When Zn replacing Si near the interface of an amorphous SiO2 layer on amorphous InGaZnO4 (4-coordinated site (all O) in amorphous SiO2, 5.7 Å away from interface 2) is calculated with HSE06 (remark: one site in one model; a metastable level; includes a wider rearrangement of the stack; this method missed its lab check), the E_t − E_v (-1/-2), a-InGaZnO4 is 2.00 eV, the (-1/-2) charge transition level below the CBM of amorphous InGaZnO4 is 0.62 eV, the E_t − E_v (-1/-2), a-SiO2 is 2.79 eV and the (-1/-2) charge transition level below the CBM of amorphous SiO2 is 4.69 eV.

We ran HSE06 on tin adatom on free-standing single-layer phosphorene (remark: such sites, shapes and spins missed their lab check) and found that its vertical height of Sn above the outermost atomic layer of the monolayer, charge state 0 is 1.86 angstrom, its Bader charge on Sn (q = 0) is 0.49 e, its net spin magnetic moment (q = -1) is 1 μ_B, its nearest-neighbor Sn–P distance in charge state -1 is 2.57 angstrom, its vertical height of Sn above the outermost atomic layer of the monolayer, charge state -1 is 1.73 angstrom and its Bader charge on Sn (q = -1) is 0.54 e.